Computed values

K3OBr (P4/mbm), (100) surface, 10.9 Å film | HISS | electron affinity (EA) 0.6 eV
Nb₂MoCu intermetallic (#123), point defect Mo_Nb⁰, 32-atom cell | WC | D(E) averaged from about 0.4 eV below to about 0.4 eV above EF 0.759 states/eV per atom
Mg₃HgZn₄Te₈ (magnesium mercury zinc telluride) (#156), point defect In_Zn (site 1 of 4), 1 in 12 | PET-OMat-S (machine-learned potential) | substitutional energy 0.6 eV
Ga₄P₃As (#36), point defect As_P⁰ (site 1 of 2), 32-atom cell | PBEsol | computed maximum bandgap in the neighbourhood of the Fermi energy 1.053 eV | computed E_LUMO − E_HOMO 1.053 eV [measured: GaP0.75As0.25 (alloy, F-43m): band gap 2.12 eV (300 K, indirect, single-crystal epitaxial film, optical measurement)]
YCuS₂ (yttrium copper sulfide) (#19), (001) surface, 12.4 Å film | r²SCAN+D3(BJ)-ATM | E_vac − E_VBM 5.6 eV
Mg3Y3IrPt2 (P-62m), (10-10) surface, 18.9 Å film | SG4 (remark: doubtful: it includes the strain energy of another functional's geometry) | γ_surf 1.3 J/m2
MgSnBr₆ (magnesium tin bromide) (#148) | HSE06 | computed band gap Eg 2.2 eV
SnPb₃ intermetallic (#122) | HSE06 (remark: doubtful: the k-mesh, or the interpolation on it, may be too coarse) | D(E) averaged from about 0.4 eV below to about 0.4 eV above EF 0.507 states/eV per atom
ZrNb₃N₄ (zirconium niobium nitride) (#187), (112̄0) surface, 6.0 Å film | r2SCAN | D(E) averaged from about 0.2 eV below to about 0.2 eV above EF 0.612 states/eV per atom
PdPt₃Te₅Se₃ (#146) | sX-LDA | computed band gap Eg 0.0 eV
BaSr₂Zn intermetallic, (110) thin film, about 8 Å thick (on the ordered crystal's own axes), with K for the outermost Ba | r2SCAN | computed band gap Eg 0.0 eV
Ba2Rh2Zn (R-3m) | MACE-MPA-0 (machine-learned potential) | min. optical phonon freq. at Γ (imag. as negative) 32.74 cm^-1
Co3CuAl2 (P4mm), (110) surface, 7.9 Å film | HSE06 | D(E) averaged from about 0.2 eV below to about 0.2 eV above EF 0.218 states/eV per atom | spin polarization around the Fermi energy 22.09 % | largest local spin magnetic moment μ_spin 1.953 μ_B
Sc₅Co₂In₄ intermetallic (#55), (100) surface, 3.7 Å film | LDA (remark: doubtful) | vacuum work function 3.4 eV
Ti₂NiAl₃ intermetallic (#194) | MEAM (force field) | volume per atom 15 Å^3/atom
LaCuW₂O₈ (lanthanum copper tungsten oxide) (#2), point defect P_O (site 7 of 8), 1 in 16 | r2SCAN | cell spin magnetic moment 1 μ_B | largest local spin magnetic moment μ_spin 0.335 μ_B